DFT-PBEsol run on α-cristobalite SiO2(101) with a single-silanol density of 4.9 nm⁻², band of the O-H stretch of weakly hydrogen-bonded OH bonded to Si (the lower in wavenumber of 2 such; one mode per cell) at the reacting site after the step O-SiMe3* + ZnEt2 → O-ZnEt* + SiMe3Et (earlier: SiMe3(NMe2) binds at O-H and loses NMe2 as HNMe2), lateral cell size 1.6 nm² (remark: the product may have lower forms) finished: average bond length for the stretching mode = 0.984 Å